Crystal	Space group	Method	Polycrystalline longitudinal elastic wave velocity v_l [km s⁻¹]	Isotropic aggregate V_S [km s⁻¹]	Elastic Debye temperature θ_D [K]
cubic Cu6In2N (copper indium nitride)	Fm-3m	PET-OMAD-S (machine-learned potential)	4.282	1.865	267.1